When GeBiO2I in I4mm is calculated with DFT (r2SCAN), the mean electron effective mass is 0.31 m_e. We ran AK13 on Li2AcBSe2S2 in Fmm2 and found that its mean electron effective mass is 0.53 m_e. When SnGe3SeTe3 in Pm is calculated with r2SCAN+rVV10+SOC, the mean electron effective mass is 0.20 m_e. We ran DFT (r2SCAN) on In2Ga3AlSb6 in Pmm2 (remark: doubtful: the gap is so narrow that the bands may be inverted) and found that its mean electron effective mass is 0.02 m_e.